2H-WSe₂ (P63/mmc) with 12.5% of the W atoms replaced by Re (2.0×10²¹ cm⁻³), bulk van der Waals crystal, ordered neutral dopants, lattice fixed at undoped-host r2SCAN+rVV10 values, mm2 (C2v) site, without spin-orbit coupling by r2SCAN on r2SCAN+rVV10 geometries (remark: not checked against measurements; another form is close in energy, and other methods may prefer it; its carriers are neither clearly free nor bound) => calculated mean energy of the Re d level in the gap (above the valence band edge) 1.05 eV, calculated bottom of the Re d level in the gap (above the valence band edge) 0.570 eV, calculated top of the Re d level in the gap (above the valence band edge) 1.44 eV, filling of the Re d level in the gap 39 %, share on Re of the Re d level in the gap 38 %